Calculated properties

## orthorhombic Bi3GaO6(1 1 0) slab (space group Cmc21, #36), outermost layer O, subsurface Bi, O and Ga
DFT-r2SCAN results
outward relaxation of surface O atoms relative to the slab center: -0.28 angstrom

## monoclinic ZnTi(BO3)2 (space group P21/c, #14), Al-on-Ti substitution
r2SCAN with HSE06 band edges results
remark: further charges may be stable
emission FWHM at 300 K for electron capture in charge state 0: 0.78 eV

## hexagonal Ca5Ir3O12 (space group P-62m, #189), isolated Al solute atom
DFT-r2SCAN results
remark: it replaces Ir; with a chemical potential of -1.1 eV for the replaced atom
enthalpy of dissolution of the solute from its elemental form: -6.16 eV

## HfO2 (space group Pca21), Sc on Hf's site next to Sr on Hf's site
DFT-HSE06 results
remark: the host may rearrange around Sc_Hf–Sr_Hf(+2); the host may rearrange around Sc_Hf(+1); the host may rearrange around Sr_Hf(+2)
pairing energy (Fermi level at the host's own trapped hole's level, energy released on pairing): 0.31 eV

## Y3ONS2 (space group C2/m), Mg on Y's site, site 4i at 0.2 0 0.67
r2SCAN with HSE06 band edges results
remark: further charges may be stable
zero-phonon transition energy for electron capture by the q = 0 defect: 2.43 eV
lattice relaxation energy for electron capture by the 0 charge state: 0.63 eV
average vibrational quantum for electron capture by a centre of charge 0: 41 meV
S (Huang–Rhys, lower bound) for e⁻ capture at q = 0: 15.1
classical NMP barrier (e⁻ capture, initial charge state 0): 1.31 eV
vertical emission energy for radiative electron capture by the 0 state: 1.81 eV

## Rh2O3(II)-type indium sesquioxide(0 1 0) slab, outermost layer O, subsurface 2 O, from the bulk band edges
DFT-r2SCAN results
conduction band minimum below the vacuum level: 5.99 eV
observed: In2O3 (Ia-3): electron affinity = 4.5 eV

## C28H28CuN14 (space group P-1), (111) surface, ending in H over N (out of C2HN2), C, H (out of CH), C, HN2, C (out of CH), CHN, H, H, H, C2HN (out of C2HN2), CH, CH3 and C2H2, from the bulk band edges
DFT-HSE06 results
E_vac − E_VBM: 6.16 eV

## hexagonal zinc(II) sulfide (ZnS) (space group P63mc, #186), (10-10) facet, outermost layer Zn7S7, subsurface Zn7S7, from the bulk band edges
DFT-r2SCAN results
conduction band minimum below the vacuum level: 3.87 eV
observed: ZnS (phase not stated): electron affinity = 3.9 eV (300 K)

## cubic HoPdBi(1 0 0) slab (space group F-43m, #216), outermost layer Pd, subsurface HoBi and, on the other side, outermost layer HoBi, subsurface Pd
DFT-r2SCAN results
averaged surface energy E_surf: 1.11 J m⁻²
average isotropic surface stress (positive = tensile): 0.7 N/m

## monoclinic LaSbS2Br2 (space group P21/c, #14), N-on-S substitution, site 4e at 0.16 0.67 0.8, in the growth that favours it most
r2SCAN+rVV10 with HSE06 band edges results
defect formation enthalpy with the Fermi energy at midgap: 2.30 eV

## tetragonal ZnBeSi2N4 (space group I-4, #82), Ni-on-Zn substitution
r2SCAN with HSE06 band edges results
emission FWHM at 300 K for electron capture in charge state +1: 0.52 eV

## NiMgV2O7 (space group P21/c, #14), random-alloy phase
r2SCAN+U results
cell volume per atom: 11.5 Å³/atom